Calculated properties

Calculations on Sc₃NiAl₃Sn₂ (P-62m) with r2SCAN yield an unscreened Drude ħω_p of 3.37 eV, an unscreened plasma energy (minimum over polarisation directions) of 2.72 eV, a position of the lowest plasmon resonance of 14.99 eV, an α_s (opaque sample) of 48 %, a T_vis of a 10 nm film of 26 % and a width of the photon-energy range with hyperbolic dispersion of 0.00 eV.